Simulation summary

ωB97M-V//r2SCAN+rVV10 run on SiHCl₃ on hydroxylated wz-ZnO(0001) with 5.6 nm⁻² bridging OH, coverage 0.92 per nm², intact (remark: not checked against measurements; the slab has an unscreened polarization field; at best metastable, as a reacted form is lower in r2SCAN+rVV10; a bond of the surface opens) finished: adsorption energy (negative if bound) = -1.79 eV
PBEsol ΔSCF on r2SCAN geometries run on 2H-aluminum nitride, Ge-vacancy pair (Ge_Al–V_N), charge -2, atom: Al with 3 N at 1.88 to 1.91 Å and 1 Ge at 2.36 Å, 2.4 Å from the defect (remark: such values missed their lab check, which had only other elements) finished: core-level Al 2p binding-energy shift (relative to the perfect crystal) = -1.51 eV
DFT (LDA) run on P42/nmc tetragonal Hf₀.₅Zr₀.₅O₂ containing 6.25% tin on the metal sites, clamped to the polar phase's (111) plane at +2% biaxial strain, in its own lowest orientation, one quasi-random Hf15Zr15Sn2O64 cell (remark: not checked against measurements; the tetragonal cell is distorted, and is tetragonal only on average) finished: mean optical permittivity = 5.27
RPBE//r2SCAN+rVV10 run on 3C-SiC(001)-2×1, otherwise covered with H, reaction H(g) + CH3* → CH4(g) (abstraction by a radical) at a surface Si atom, a neighbouring Si bears H, 1.52 nm² cell (remark: r2SCAN+rVV10 missed its lab check on barriers; a higher saddle may lie on the way) finished: transition-state energy (relative to the separated reactants) = 0.68 eV, reverse barrier (from the adsorbed products) = 2.29 eV
PBEsol on HSE06 geometries run on monoclinic hafnium dioxide (P2₁/c), Ta-N pair (Ta_Hf–Nᵢ), charge +1, spin 1/2, about C1 symmetry, nucleus: Ta with 7 O at 2.00 to 2.27 Å and 1 N at 2.10 Å, part of the defect, 2.1 Å from the atom with the most spin (remark: this charge is never the stable one) finished: net spin on the atom (in its Voronoi cell) = -0.014 electrons
hybrid DFT (HSE06) run on wurtzite GaN (P63mc), Pt on Ga's site, charge -1, spin 1, about C3v symmetry finished: net spin on all the Ga atoms = 0.09 electrons, net spin on all the N atoms = 0.74 electrons, net spin on all the Pt atoms = 1.17 electrons
DFT (r2SCAN) run on amorphous In-Ga-Zn oxide (In:Ga:Zn = 4:2:3), hydroxyl's O at interstitial H (charge +1) (remark: such values missed their lab check; a learned potential made the glass; some sites aren't minima in HSE06; some sites include a lasting rearrangement of the glass) finished: size of the quadrupole coupling C_Q of ¹⁷O (mean over 24 sites) = 5.23 MHz, size of the quadrupole coupling C_Q of ¹⁷O (lowest of 24 sites) = 3.26 MHz, size of the quadrupole coupling C_Q of ¹⁷O (highest of 24 sites) = 6.70 MHz, scatter (1σ) of the size of the quadrupole coupling C_Q of ¹⁷O (over 24 sites) = 1.05 MHz, size of the quadrupole coupling C_Q of ¹⁷O (mean over the 4 sites where it's bonded to 3 In) = 5.85 MHz
HSE06-D3(BJ)//r2SCAN+rVV10 run on a-SiO₂ with a free-OH surface coverage of 1.4 groups/nm², etch step (*O)Si(OH)3 + H2O(g) → *OH + Si(OH)4(g) (H2O breaking the last Si-O back bond, with a neighbouring group of the surface as the proton's relay; once the site has reacted with 2 H2O), at the Si that starts bonded to O at 1.62, O at 1.63, O at 1.63 and O at 1.64 Å, whose 1.64 Å bond breaks, 1.45 nm² cell (remark: one patch of a glass that a learned potential made; one site of one small amorphous model; the surface is metastable, as it has a lower form) finished: theoretical gap of the thin slab with its surface states (before the step) = 7.07 eV, highest occupied level of the slab (before the step, relative to vacuum) = -9.01 eV, lowest unoccupied level of the slab (before the step, relative to vacuum) = -1.94 eV, theoretical gap of the thin slab with its surface states (after the step, with any gaseous product gone) = 7.12 eV, highest occupied level of the slab (after the step, with any gaseous product gone, relative to vacuum) = -8.92 eV, lowest unoccupied level of the slab (after the step, with any gaseous product gone, relative to vacuum) = -1.80 eV
rev-vdW-DF2 run on H in place of one Si atom 2.3 Å below the Mo/Si-terminated tetragonal MoSi2(110) surface, H sits at the side of the vacancy, whose formation is included (remark: this method missed its lab check on pure metals) finished: substitution energy (H taken from gaseous ½ H2, Si returned to solid Si) = 2.61 eV, segregation energy (from the like site 4.5 Å deep, negative if this site is favored) = 0.34 eV
HSE06 on r2SCAN geometries run on amorphous In-Zn oxide (In:Zn = 2:1), O atom (bonded to 2 In and 2 Zn; 2.53 Å from the defect) at an O vacancy holding one H (charge +1; as H on metal; the missing O was bonded to 4 In and 1 Zn; nearest metals Zn at 2.1 Å, In at 2.3 Å, In at 2.3 Å, In at 2.5 Å and In at 2.7 Å) (remark: such values missed their lab check; a learned potential made the glass; the sign means little, as η is near 1) finished: quadrupole coupling C_Q of ¹⁷O = -3.76 MHz
ωB97M-V/SMD//B3LYP-D4 run on third transition structure of water cleaving the Si-O bond of Si(OSiH₃)₂F-OSiH₃ (SiO₂ cluster model) in aqueous solution, 3 further explicit waters, in pure water, associative path; at this point: H transfer finished: Si-O Wiberg bond order (bond to the leaving group) = 0.67
r2SCAN+rVV10 run on a single Zr adatom on monolayer MoSe2 (remark: this method missed its lab check on barriers; the adatom is metastable, as it's lower once it enters or rearranges the surface) finished: hopping diffusion barrier in the easiest direction = 0.529 eV
HSE06 ΔSCF run on amorphous InGaZnO₄ with an amorphous SiO₂ overlayer, Si atom (bonded to 3 O at 1.58 to 1.69 Å and 1 F at 1.61 Å; bonded to the added F; 0.3 Å into the amorphous SiO2 from the interface) at an O vacancy with added H and F (charge +2; 0.3 Å into the amorphous InGaZnO4 from the interface) in a stack (remark: atoms' shifts narrowly missed their lab check; one small model of the interface; includes a wider rearrangement of the stack; the frozen core made Si's shifts 12% too large in test molecules) finished: core-level Si 2p binding-energy shift (relative to the same atom without the defect) = 1.58 eV
harmonic transition-state theory on r2SCAN+rVV10//rev-vdW-DF2 run on the reaction HI* → H* + I* on Rh(111) precovered with 3.0 CH2CHCH2 per nm², 1.01 nm² cell (remark: the same calculation in rev-vdW-DF2 missed its lab check on clean surfaces' barriers; any barrier to entering the layer is left out; the saddle is mainly another motion than the bond's breaking; the slab's lower magnetic state isn't used) finished: log10 of the reaction probability per collision from the gas (300 °C, if the layer doesn't block it) = 0.0
RPBE//rev-vdW-DF2 run on TiI₄(ads) on Al₃Ti(110) (Al-term., 3.6 CH₃CH(CH₂)CH₃/nm² preadsorbed), 1.4 nm² cell (remark: the same calculation in rev-vdW-DF2 missed its lab check on clean surfaces; it may split as it lands; it binds differently on the clean surface) finished: change in adsorption energy from the clean surface (positive if weaker) = 1.52 eV
DFT (r2SCAN) run on added bromine atom in amorphous WSi₂, in one cell, at the most stable site, with nearby atoms W 2.50, W 2.57, Si 2.77 Å away (remark: a most stable site has a host atom moved to another place, and a lower one may have been missed; a learned potential made the glass) finished: vibrational frequency of Br in the fixed host (lowest of three modes) = 140 cm⁻¹, vibrational frequency of Br in the fixed host (middle of three modes) = 186 cm⁻¹, vibrational frequency of Br in the fixed host (highest of three modes) = 211 cm⁻¹